First-principles data

formula, functional, remark, thermochemical threshold E_th(0 K) [eV]
gas-phase dissociative ionization e⁻ + Mg(vinyl)2 → Mg(vinyl) + C2H3⁺ + 2 e⁻, PBE0-D3(BJ)//ωB97X-D3(BJ), not checked against measurements, 11.58
electron-impact fragmentation of GeOCl gas into the cation GeCl⁺ and the atomic anion O⁻, ωB97M-V//ωB97X-D3(BJ), not checked against measurements, 9.78